DFT results

At the r2SCAN meta-GGA level, an In atom (neighbours O at 2.10, 2.15, 2.17, 2.25, 2.27 and 2.54 Å; nearest metal Ga at 3.00 Å; 3.88 Å from the defect) at an O vacancy holding one H (charge 0; as H on metal; the missing O was bonded to 1 In, 1 Ga and 1 Zn; nearest metals Ga at 1.8 Å, Zn at 2.1 Å, In at 2.5 Å, Zn at 2.7 Å and Zn at 3.2 Å) in amorphous InGaZnO4 (remark: a learned potential made the glass; it may ionize in a larger cell; this form is never the stable one in HSE06) shows a net s spin on the atom (in its PAW sphere) of 0.007 electrons, a net p spin on the atom (in its PAW sphere) of 0.003 electrons and a net d spin on the atom (in its PAW sphere) of 0.001 electrons.